intermetallic LaAuSn (No. 216) by r2SCAN+rVV10 => enthalpy of formation -0.94 eV atom⁻¹
silicon monoarsenide (No. 164) by r2SCAN+rVV10 => enthalpy of formation -0.09 eV atom⁻¹
PdAl2S4 (P21/c) by r2SCAN+rVV10 => enthalpy of formation -0.98 eV atom⁻¹
CdMgSiS4 (No. 82) by r2SCAN+rVV10 => enthalpy of formation -1.01 eV atom⁻¹
lithium chromium nitride Li2CrN2 (No. 115) by r²SCAN => enthalpy of formation -0.55 eV atom⁻¹
barium digermanide (No. 186) by r²SCAN => enthalpy of formation -0.55 eV atom⁻¹
gadolinium scandium tungsten oxide GdScWO6 (No. 163) by r2SCAN+U => enthalpy of formation -3.20 eV atom⁻¹
potassium gold antimonide K2AuSb (No. 63) by r2SCAN+rVV10 => enthalpy of formation -0.58 eV atom⁻¹